DFT results

We ran LAK + Boltzmann transport with a constant relaxation time on Lu3Ir2Ge3 (space group No. 63) (relaxed using the r2SCAN functional, a the shortest axis and c the longest) (remark: the same calculation in r2SCAN missed its lab check on Hall coefficients for a constant mean free path; the mean Hall coefficient's sign depends on the scattering that is assumed; so anisotropic that a polycrystal's value can lie far from the mean) and found that its initial slope dρ_H/dB of the ordinary Hall resistivity for B ∥ a at 295 K (negative if electron-like) is -3.51 ×10⁻¹⁰ m³/C, its normal Hall coefficient at 295 K (low field along b, negative for n-type conduction) is 3.24 ×10⁻¹⁰ m³/C, its initial slope dρ_H/dB of the ordinary Hall resistivity at 295 K for B ∥ c (negative if electron-like) is 6.78 ×10⁻¹⁰ m³/C and its orientationally averaged weak-field ordinary Hall coefficient at 295 K is 2.17 ×10⁻¹⁰ m³/C. We ran r²SCAN+SOC + Boltzmann transport with a constant mean free path on Y2Rh3Ge (space group No. 166) (r2SCAN-relaxed structure) (remark: the same calculation in r2SCAN missed its lab check; so anisotropic that a polycrystal's value can lie far from the mean) and found that its initial slope dρ_H/dB of the ordinary Hall resistivity for B ∥ a at 295 K (negative if electron-like) is -1.51 ×10⁻¹⁰ m³/C, its initial slope dρ_H/dB of the ordinary Hall resistivity at 295 K for B ∥ c (negative if electron-like) is 3.00 ×10⁻¹⁰ m³/C and its orientationally averaged weak-field ordinary Hall coefficient at 295 K is -0.011 ×10⁻¹⁰ m³/C. When NaPt3O4 (space group No. 223) (r2SCAN-relaxed structure) is calculated with HSE06 + Boltzmann transport with a constant relaxation time (remark: the same calculation in r2SCAN missed its lab check on Hall coefficients for a constant mean free path), the weak-field ordinary Hall coefficient at 295 K is 1.09 ×10⁻¹⁰ m³/C. When ScAu2 (space group No. 139) (r2SCAN-relaxed structure) is calculated with LAK + Boltzmann transport with a constant mean free path (remark: the same calculation in r2SCAN missed its lab check; the mean Hall coefficient's sign depends on the scattering that is assumed), the initial slope dρ_H/dB of the ordinary Hall resistivity for B ∥ a at 295 K (negative if electron-like) is -1.28 ×10⁻¹⁰ m³/C, the initial slope dρ_H/dB of the ordinary Hall resistivity at 295 K for B ∥ c (negative if electron-like) is 3.18 ×10⁻¹⁰ m³/C and the orientationally averaged weak-field ordinary Hall coefficient at 295 K is 0.207 ×10⁻¹⁰ m³/C. We ran PBEsol + Boltzmann transport with a constant relaxation time on Y2Ni12As7 (space group P-6) (r2SCAN structure) (remark: the same calculation in r2SCAN missed its lab check on Hall coefficients for a constant mean free path; so anisotropic that a polycrystal's value can lie far from the mean) and found that its initial slope dρ_H/dB of the ordinary Hall resistivity for B ∥ a at 295 K (negative if electron-like) is 3.79 ×10⁻¹⁰ m³/C, its initial slope dρ_H/dB of the ordinary Hall resistivity at 295 K for B ∥ c (negative if electron-like) is 9.28 ×10⁻¹⁰ m³/C and its orientationally averaged weak-field ordinary Hall coefficient at 295 K is 5.62 ×10⁻¹⁰ m³/C. We ran HSE06 + Boltzmann transport with a constant mean free path on Y2B3C2 (space group Cmmm) (r2SCAN structure, axes a < c < b) (remark: the same calculation in r2SCAN missed its lab check; a component's sign depends on the scattering that is assumed) and found that its initial slope dρ_H/dB of the ordinary Hall resistivity for B ∥ a at 295 K (negative if electron-like) is -1.32 ×10⁻¹⁰ m³/C, its normal Hall coefficient at 295 K (low field along b, negative for n-type conduction) is -1.82 ×10⁻¹⁰ m³/C, its initial slope dρ_H/dB of the ordinary Hall resistivity at 295 K for B ∥ c (negative if electron-like) is 2.68 ×10⁻¹⁰ m³/C and its orientationally averaged weak-field ordinary Hall coefficient at 295 K is -0.152 ×10⁻¹⁰ m³/C. When BaZnSi (space group No. 194) (r2SCAN-relaxed structure) is calculated with LAK + Boltzmann transport with a constant mean free path (remark: the same calculation in r2SCAN missed its lab check; the mean Hall coefficient's sign depends on the scattering that is assumed; so anisotropic that a polycrystal's value can lie far from the mean), the initial slope dρ_H/dB of the ordinary Hall resistivity for B ∥ a at 295 K (negative if electron-like) is -28.9 ×10⁻¹⁰ m³/C, the initial slope dρ_H/dB of the ordinary Hall resistivity at 295 K for B ∥ c (negative if electron-like) is 12.4 ×10⁻¹⁰ m³/C and the orientationally averaged weak-field ordinary Hall coefficient at 295 K is -15.1 ×10⁻¹⁰ m³/C. When Mg3Ir (space group No. 185) (r2SCAN-relaxed structure) is calculated with LAK + Boltzmann transport with a constant relaxation time (remark: the same calculation in r2SCAN missed its lab check on Hall coefficients for a constant mean free path; the mean Hall coefficient's sign depends on the scattering that is assumed), the initial slope dρ_H/dB of the ordinary Hall resistivity for B ∥ a at 295 K (negative if electron-like) is 0.406 ×10⁻¹⁰ m³/C, the initial slope dρ_H/dB of the ordinary Hall resistivity at 295 K for B ∥ c (negative if electron-like) is 3.93 ×10⁻¹⁰ m³/C and the orientationally averaged weak-field ordinary Hall coefficient at 295 K is 1.58 ×10⁻¹⁰ m³/C. We ran r²SCAN+SOC + Boltzmann transport with a constant mean free path on TiIrGe (space group Pnma) (r2SCAN structure, axes b < a < c) (remark: the same calculation in r2SCAN missed its lab check) and found that its initial slope dρ_H/dB of the ordinary Hall resistivity for B ∥ a at 295 K (negative if electron-like) is -1.49 ×10⁻¹⁰ m³/C, its normal Hall coefficient at 295 K (low field along b, negative for n-type conduction) is 0.042 ×10⁻¹⁰ m³/C, its initial slope dρ_H/dB of the ordinary Hall resistivity at 295 K for B ∥ c (negative if electron-like) is -2.27 ×10⁻¹⁰ m³/C and its orientationally averaged weak-field ordinary Hall coefficient at 295 K is -1.24 ×10⁻¹⁰ m³/C. When CsCl-type YCd is calculated with RPBE + Boltzmann transport with electron-phonon scattering (remark: the same calculation in r2SCAN missed its lab check on Hall coefficients for a constant mean free path), the weak-field ordinary Hall coefficient at 295 K is 0.906 ×10⁻¹⁰ m³/C and the Hall mobility limited by electron-phonon scattering at T = 295 K is 2.9 cm²/Vs. When ZrReSi (space group P-62m) (r2SCAN structure) is calculated with HSE06 + Boltzmann transport with a constant relaxation time (remark: the same calculation in r2SCAN missed its lab check on Hall coefficients for a constant mean free path; so anisotropic that a polycrystal's value can lie far from the mean), the initial slope dρ_H/dB of the ordinary Hall resistivity for B ∥ a at 295 K (negative if electron-like) is 10.7 ×10⁻¹⁰ m³/C, the initial slope dρ_H/dB of the ordinary Hall resistivity at 295 K for B ∥ c (negative if electron-like) is 23.7 ×10⁻¹⁰ m³/C and the orientationally averaged weak-field ordinary Hall coefficient at 295 K is 15.1 ×10⁻¹⁰ m³/C. We ran LAK + Boltzmann transport with a constant mean free path on Sr2Pd2Al (space group No. 43) (at the r2SCAN equilibrium geometry, lattice constants ordered c < a < b) (remark: the same calculation in r2SCAN missed its lab check; the mean Hall coefficient's sign depends on the scattering that is assumed) and found that its initial slope dρ_H/dB of the ordinary Hall resistivity for B ∥ a at 295 K (negative if electron-like) is -1.95 ×10⁻¹⁰ m³/C, its normal Hall coefficient at 295 K (low field along b, negative for n-type conduction) is 3.56 ×10⁻¹⁰ m³/C, its initial slope dρ_H/dB of the ordinary Hall resistivity at 295 K for B ∥ c (negative if electron-like) is 1.15 ×10⁻¹⁰ m³/C and its orientationally averaged weak-field ordinary Hall coefficient at 295 K is 0.924 ×10⁻¹⁰ m³/C. When Li2PdH2 (space group No. 139) (r2SCAN-relaxed structure) is calculated with PBEsol + Boltzmann transport with a constant relaxation time (remark: the same calculation in r2SCAN missed its lab check on Hall coefficients for a constant mean free path; so anisotropic that a polycrystal's value can lie far from the mean), the initial slope dρ_H/dB of the ordinary Hall resistivity for B ∥ a at 295 K (negative if electron-like) is -3.67 ×10⁻¹⁰ m³/C, the initial slope dρ_H/dB of the ordinary Hall resistivity at 295 K for B ∥ c (negative if electron-like) is -6.53 ×10⁻¹⁰ m³/C and the orientationally averaged weak-field ordinary Hall coefficient at 295 K is -4.63 ×10⁻¹⁰ m³/C. When YRh3Si2 (space group No. 191) (r2SCAN-relaxed structure) is calculated with r²SCAN+SOC + Boltzmann transport with a constant mean free path (remark: the same calculation in r2SCAN missed its lab check; so anisotropic that a polycrystal's value can lie far from the mean), the initial slope dρ_H/dB of the ordinary Hall resistivity for B ∥ a at 295 K (negative if electron-like) is 0.074 ×10⁻¹⁰ m³/C, the initial slope dρ_H/dB of the ordinary Hall resistivity at 295 K for B ∥ c (negative if electron-like) is -11.1 ×10⁻¹⁰ m³/C and the orientationally averaged weak-field ordinary Hall coefficient at 295 K is -3.66 ×10⁻¹⁰ m³/C. When L12 LaTl3 (space group No. 221) (r2SCAN-relaxed structure) is calculated with r²SCAN+SOC + Boltzmann transport with a constant relaxation time (remark: the same calculation in r2SCAN missed its lab check on Hall coefficients for a constant mean free path; the mean Hall coefficient's sign depends on the scattering that is assumed), the weak-field ordinary Hall coefficient at 295 K is -4.81 ×10⁻¹⁰ m³/C. When LaAlSi2 (space group No. 164) (r2SCAN-relaxed structure) is calculated with PBEsol + Boltzmann transport with a constant mean free path (remark: the same calculation in r2SCAN missed its lab check; so anisotropic that a polycrystal's value can lie far from the mean), the initial slope dρ_H/dB of the ordinary Hall resistivity for B ∥ a at 295 K (negative if electron-like) is -11.7 ×10⁻¹⁰ m³/C, the initial slope dρ_H/dB of the ordinary Hall resistivity at 295 K for B ∥ c (negative if electron-like) is -11.1 ×10⁻¹⁰ m³/C and the orientationally averaged weak-field ordinary Hall coefficient at 295 K is -11.5 ×10⁻¹⁰ m³/C. When LiIr (space group P-6m2) (r2SCAN structure) is calculated with r²SCAN + Boltzmann transport with a constant relaxation time (remark: this method missed its lab check on Hall coefficients for a constant mean free path; so anisotropic that a polycrystal's value can lie far from the mean; numerically unsure, as it hardly conducts in one direction), the initial slope dρ_H/dB of the ordinary Hall resistivity for B ∥ a at 295 K (negative if electron-like) is 4.47 ×10⁻¹⁰ m³/C, the initial slope dρ_H/dB of the ordinary Hall resistivity at 295 K for B ∥ c (negative if electron-like) is 1.69 ×10⁻¹⁰ m³/C and the orientationally averaged weak-field ordinary Hall coefficient at 295 K is 3.54 ×10⁻¹⁰ m³/C. We ran r²SCAN+SOC + Boltzmann transport with a constant mean free path on Li4RhH4 (space group No. 87) (r2SCAN-relaxed structure) (remark: the same calculation in r2SCAN missed its lab check; a component's sign depends on the scattering that is assumed) and found that its initial slope dρ_H/dB of the ordinary Hall resistivity for B ∥ a at 295 K (negative if electron-like) is -0.470 ×10⁻¹⁰ m³/C, its initial slope dρ_H/dB of the ordinary Hall resistivity at 295 K for B ∥ c (negative if electron-like) is -9.06 ×10⁻¹⁰ m³/C and its orientationally averaged weak-field ordinary Hall coefficient at 295 K is -3.33 ×10⁻¹⁰ m³/C. When CuAuSn (space group No. 139) (r2SCAN-relaxed structure) is calculated with HSE06 + Boltzmann transport with a constant mean free path (remark: the same calculation in r2SCAN missed its lab check), the initial slope dρ_H/dB of the ordinary Hall resistivity for B ∥ a at 295 K (negative if electron-like) is -0.572 ×10⁻¹⁰ m³/C, the initial slope dρ_H/dB of the ordinary Hall resistivity at 295 K for B ∥ c (negative if electron-like) is -0.398 ×10⁻¹⁰ m³/C and the orientationally averaged weak-field ordinary Hall coefficient at 295 K is -0.514 ×10⁻¹⁰ m³/C. We ran HSE06 + Boltzmann transport with a constant mean free path on Na2AuSn3 (space group No. 194) (r2SCAN-relaxed structure) (remark: the same calculation in r2SCAN missed its lab check; the mean Hall coefficient's sign depends on the scattering that is assumed) and found that its initial slope dρ_H/dB of the ordinary Hall resistivity for B ∥ a at 295 K (negative if electron-like) is -9.38 ×10⁻¹⁰ m³/C, its initial slope dρ_H/dB of the ordinary Hall resistivity at 295 K for B ∥ c (negative if electron-like) is 9.17 ×10⁻¹⁰ m³/C and its orientationally averaged weak-field ordinary Hall coefficient at 295 K is -3.20 ×10⁻¹⁰ m³/C. We ran r²SCAN + Boltzmann transport with a constant mean free path on MoAl4 (space group Cm) (r2SCAN structure, axes c < a < b) (remark: this method missed its lab check; the mean Hall coefficient's sign depends on the scattering that is assumed; so anisotropic that a polycrystal's value can lie far from the mean) and found that its orientationally averaged weak-field ordinary Hall coefficient at 295 K is 5.54 ×10⁻¹⁰ m³/C. When Ta4AlC3 MAX phase (r2SCAN-relaxed structure) is calculated with LAK + Boltzmann transport with a constant mean free path (remark: the same calculation in r2SCAN missed its lab check), the initial slope dρ_H/dB of the ordinary Hall resistivity for B ∥ a at 295 K (negative if electron-like) is -7.48 ×10⁻¹⁰ m³/C, the initial slope dρ_H/dB of the ordinary Hall resistivity at 295 K for B ∥ c (negative if electron-like) is -0.858 ×10⁻¹⁰ m³/C and the orientationally averaged weak-field ordinary Hall coefficient at 295 K is -5.27 ×10⁻¹⁰ m³/C. When La2Ni5C3 (space group No. 127) (r2SCAN-relaxed structure) is calculated with HSE06 + Boltzmann transport with a constant mean free path (remark: the same calculation in r2SCAN missed its lab check), the initial slope dρ_H/dB of the ordinary Hall resistivity for B ∥ a at 295 K (negative if electron-like) is 2.68 ×10⁻¹⁰ m³/C, the initial slope dρ_H/dB of the ordinary Hall resistivity at 295 K for B ∥ c (negative if electron-like) is 49.0 ×10⁻¹⁰ m³/C and the orientationally averaged weak-field ordinary Hall coefficient at 295 K is 18.1 ×10⁻¹⁰ m³/C. When pararammelsbergite (nickel diarsenide) (relaxed using the r2SCAN functional, a the shortest axis and c the longest) is calculated with PBEsol + Boltzmann transport with a constant mean free path (remark: the same calculation in r2SCAN missed its lab check; a component's sign depends on the scattering that is assumed), the initial slope dρ_H/dB of the ordinary Hall resistivity for B ∥ a at 295 K (negative if electron-like) is -7.28 ×10⁻¹⁰ m³/C, the normal Hall coefficient at 295 K (low field along b, negative for n-type conduction) is 0.101 ×10⁻¹⁰ m³/C, the initial slope dρ_H/dB of the ordinary Hall resistivity at 295 K for B ∥ c (negative if electron-like) is -8.86 ×10⁻¹⁰ m³/C and the orientationally averaged weak-field ordinary Hall coefficient at 295 K is -5.35 ×10⁻¹⁰ m³/C. When La2H5 (space group No. 141) (r2SCAN-relaxed structure) is calculated with LAK + Boltzmann transport with a constant mean free path (remark: the same calculation in r2SCAN missed its lab check; the mean Hall coefficient's sign depends on the scattering that is assumed), the initial slope dρ_H/dB of the ordinary Hall resistivity for B ∥ a at 295 K (negative if electron-like) is -6.44 ×10⁻¹⁰ m³/C, the initial slope dρ_H/dB of the ordinary Hall resistivity at 295 K for B ∥ c (negative if electron-like) is 11.3 ×10⁻¹⁰ m³/C and the orientationally averaged weak-field ordinary Hall coefficient at 295 K is -0.520 ×10⁻¹⁰ m³/C. When Zr5Sn4 (space group No. 193) (r2SCAN-relaxed structure) is calculated with r²SCAN+SOC + Boltzmann transport with a constant mean free path (remark: the same calculation in r2SCAN missed its lab check; so anisotropic that a polycrystal's value can lie far from the mean), the initial slope dρ_H/dB of the ordinary Hall resistivity for B ∥ a at 295 K (negative if electron-like) is 2.32 ×10⁻¹⁰ m³/C, the initial slope dρ_H/dB of the ordinary Hall resistivity at 295 K for B ∥ c (negative if electron-like) is 7.48 ×10⁻¹⁰ m³/C and the orientationally averaged weak-field ordinary Hall coefficient at 295 K is 4.04 ×10⁻¹⁰ m³/C. When LuNiC2 (space group No. 38) (relaxed using the r2SCAN functional, a the shortest axis and c the longest) is calculated with r²SCAN+SOC + Boltzmann transport with a constant mean free path (remark: the same calculation in r2SCAN missed its lab check; the lattice has imaginary phonons at 295 K in one or more functionals; a component's sign depends on the scattering that is assumed; so anisotropic that a polycrystal's value can lie far from the mean), the initial slope dρ_H/dB of the ordinary Hall resistivity for B ∥ a at 295 K (negative if electron-like) is 26.8 ×10⁻¹⁰ m³/C, the normal Hall coefficient at 295 K (low field along b, negative for n-type conduction) is -2.44 ×10⁻¹⁰ m³/C, the initial slope dρ_H/dB of the ordinary Hall resistivity at 295 K for B ∥ c (negative if electron-like) is -1.12 ×10⁻¹⁰ m³/C and the orientationally averaged weak-field ordinary Hall coefficient at 295 K is 7.75 ×10⁻¹⁰ m³/C. When ZrRe2 (space group P63/mmc) (r2SCAN structure) is calculated with r²SCAN+SOC + Boltzmann transport with a constant mean free path (remark: the same calculation in r2SCAN missed its lab check), the initial slope dρ_H/dB of the ordinary Hall resistivity for B ∥ a at 295 K (negative if electron-like) is -1.56 ×10⁻¹⁰ m³/C, the initial slope dρ_H/dB of the ordinary Hall resistivity at 295 K for B ∥ c (negative if electron-like) is 1.71 ×10⁻¹⁰ m³/C and the orientationally averaged weak-field ordinary Hall coefficient at 295 K is -0.470 ×10⁻¹⁰ m³/C. When Ni3AuSi6 (space group No. 166) (r2SCAN-relaxed structure) is calculated with LAK + Boltzmann transport with a constant relaxation time (remark: the same calculation in r2SCAN missed its lab check on Hall coefficients for a constant mean free path; so anisotropic that a polycrystal's value can lie far from the mean), the initial slope dρ_H/dB of the ordinary Hall resistivity for B ∥ a at 295 K (negative if electron-like) is 4.76 ×10⁻¹⁰ m³/C, the initial slope dρ_H/dB of the ordinary Hall resistivity at 295 K for B ∥ c (negative if electron-like) is 2.79 ×10⁻¹⁰ m³/C and the orientationally averaged weak-field ordinary Hall coefficient at 295 K is 4.10 ×10⁻¹⁰ m³/C. We ran PBEsol + Boltzmann transport with a constant relaxation time on Hf2Ni3Si4 (space group No. 64) (r²SCAN geometry, a < c < b setting) (remark: the same calculation in r2SCAN missed its lab check on Hall coefficients for a constant mean free path; a component's sign depends on the scattering that is assumed; so anisotropic that a polycrystal's value can lie far from the mean) and found that its initial slope dρ_H/dB of the ordinary Hall resistivity for B ∥ a at 295 K (negative if electron-like) is 13.2 ×10⁻¹⁰ m³/C, its normal Hall coefficient at 295 K (low field along b, negative for n-type conduction) is 2.46 ×10⁻¹⁰ m³/C, its initial slope dρ_H/dB of the ordinary Hall resistivity at 295 K for B ∥ c (negative if electron-like) is 1.67 ×10⁻¹⁰ m³/C and its orientationally averaged weak-field ordinary Hall coefficient at 295 K is 5.78 ×10⁻¹⁰ m³/C. When rock-salt ZrC (space group Fm-3m) (r2SCAN structure) is calculated with r²SCAN+SOC + Boltzmann transport with a constant mean free path (remark: the same calculation in r2SCAN missed its lab check; the mean Hall coefficient's sign depends on the scattering that is assumed), the weak-field ordinary Hall coefficient at 295 K is -7.96 ×10⁻¹⁰ m³/C. We ran r²SCAN + Boltzmann transport with a constant relaxation time on trinickel boride (space group No. 62) (at the r2SCAN equilibrium geometry, lattice constants ordered c < a < b) (remark: this method missed its lab check on Hall coefficients for a constant mean free path; a component's sign depends on the scattering that is assumed) and found that its initial slope dρ_H/dB of the ordinary Hall resistivity for B ∥ a at 295 K (negative if electron-like) is 0.170 ×10⁻¹⁰ m³/C, its normal Hall coefficient at 295 K (low field along b, negative for n-type conduction) is -0.430 ×10⁻¹⁰ m³/C, its initial slope dρ_H/dB of the ordinary Hall resistivity at 295 K for B ∥ c (negative if electron-like) is -2.00 ×10⁻¹⁰ m³/C and its orientationally averaged weak-field ordinary Hall coefficient at 295 K is -0.753 ×10⁻¹⁰ m³/C.